gaseous InCpMe2⁺, doublet, cation of: (cyclopentadienyl)dimethylindium by ωB97X-D3(BJ) -> net Hirshfeld charge on the In atom 0.72 e, Hirshfeld charge on the Cp ligand 0.37 e, Hirshfeld charge per methyl ligand -0.04 e, integrated spin density on the In atom (Hirshfeld partitioning) 0.02, total Hirshfeld spin population of the C5H5 fragment 0.93, Hirshfeld spin on each CH₃ ligand 0.04
gaseous InO⁻, singlet, anion of: indium monoxide by ωB97X-D3(BJ) -> net Hirshfeld charge on the In atom -0.25 e, net Hirshfeld charge on the O atom -0.75 e
gaseous InMe3(OH2)⁻, doublet, in loosely held pieces, anion of: aquatrimethylindium by ωB97X-D3(BJ) -> net Hirshfeld charge on the In atom 0.17 e, integrated spin density on the In atom (Hirshfeld partitioning) 0.63
gaseous InCl3(thf), name: trichloro(tetrahydrofuran)indium by ωB97X-D3(BJ) -> net Hirshfeld charge on the In atom 0.55 e, minimum Hirshfeld charge on a single Cl atom -0.28 e, highest Hirshfeld charge on any Cl atom -0.27 e, Hirshfeld charge on the tetrahydrofuran ligand 0.27 e
gaseous InMe(SMe), name: (methanethiolato)(methyl)indium by ωB97X-D3(BJ) -> net Hirshfeld charge on the In atom 0.38 e, Hirshfeld partial charge on the methyl (Me) ligand -0.16 e, Hirshfeld charge on the methanethiolato ligand -0.22 e, integrated spin density on the In atom (Hirshfeld partitioning) 0.66, Hirshfeld spin on the Me ligand 0.18, Hirshfeld spin population on the methanethiolato ligand 0.16
gaseous In(allyl)⁺, doublet, cation of: (allyl)indium by ωB97X-D3(BJ) -> net Hirshfeld charge on the In atom 0.71 e, net charge on the allyl group from Hirshfeld population analysis 0.29 e, integrated spin density on the In atom (Hirshfeld partitioning) 0.10, Hirshfeld spin population on the allyl ligand 0.90
gaseous InCl(NEt2), name: chloro(diethylamido)indium by ωB97X-D3(BJ) -> net Hirshfeld charge on the In atom 0.24 e, net Hirshfeld charge on the Cl atom -0.40 e, net Hirshfeld charge on the diethylamide ligand 0.16 e, integrated spin density on the In atom (Hirshfeld partitioning) 0.01, integrated spin density on the Cl atom (Hirshfeld partitioning) 0.02, NEt2 Hirshfeld spin population 0.97
gaseous In(OEt), name: ethoxoindium by ωB97X-D3(BJ) -> net Hirshfeld charge on the In atom 0.36 e, Hirshfeld fragment charge of the ethoxido ligand -0.36 e
gaseous InCl(NH2)⁺, singlet, cation of: amidochloroindium by ωB97X-D3(BJ) -> net Hirshfeld charge on the In atom 1.04 e, net Hirshfeld charge on the Cl atom -0.04 e, Hirshfeld group charge q(NH2) of the amido ligand 0.01 e
gaseous InMe(SiH3)⁺, singlet, cation of: methyl(silyl)indium by ωB97X-D3(BJ) -> net Hirshfeld charge on the In atom 0.81 e, Hirshfeld partial charge on the methyl (Me) ligand -0.01 e, net charge on the silyl ligand from Hirshfeld analysis 0.20 e
gaseous InF3(NCMe), name: (acetonitrile)trifluoroindium by ωB97X-D3(BJ) -> net Hirshfeld charge on the In atom 0.81 e, q_Hirshfeld per F atom -0.37 e, Hirshfeld charge on the acetonitrile ligand 0.29 e
gaseous InMe2(O2CH)⁺, doublet, cation of: (formato)dimethylindium by ωB97X-D3(BJ) -> net Hirshfeld charge on the In atom 0.83 e, least positive partial charge on a single methyl ligand from Hirshfeld population analysis 0.05 e, most positive Hirshfeld partial charge among the CH3 ligands 0.26 e, Hirshfeld charge on the formato ligand -0.14 e, integrated spin density on the In atom (Hirshfeld partitioning) 0.14, lowest net spin N_α − N_β on one Me ligand (Hirshfeld partitioning) 0.09